Calculated properties

AgCd2GaSe4 in I-4
functional: PET-OMat-S (machine-learned potential)
remark: without LO-TO splitting
highest-frequency Γ mode without LO–TO splitting: 222 1/cm

Ga2Al4N5P in P3m1
functional: DFT (PBEsol)
bulk modulus K: 163 GPa

Y2ScInN4 in Cmmm
functional: mBJ
electron band mass: 0.40 m_0

V4AuC2S in P-6m2
functional: hybrid DFT (HSE06)
remark: doubtful: it includes the strain energy of another functional's geometry
enthalpy of formation: -0.66 eV atom⁻¹

Ba3SrZn2As2Sb2 in Pm
functional: hybrid DFT (HSE06)
enthalpy of formation: -1.03 eV atom⁻¹

BaRu2P2 in I4/mmm
functional: PET-OMAD-S (machine-learned potential)
softest optical mode frequency at q = 0 (negative if unstable): 82.41 1/cm

FeSi in P6/mmm
functional: HISS
calculated electronic band gap: 0.00 eV
measured: FeSi (B20, P213): band gap = 0.06 eV (approximate value)

La2Ga2O2Se3S in Pmc21
functional: SevenNet-0 (machine-learned potential)
enthalpy of formation: -1.80 eV atom⁻¹